First-principles data

## HfZr₂Co₉ intermetallic (R3̄m)
MACE-MPA-0 (machine-learned potential) results
atomic volume: 13 Å³/atom

## lead manganese fluoride (PbMn₂F₆) (P3̄1m), FM state
r2SCAN meta-GGA results
calculated E_gap: 2.7 eV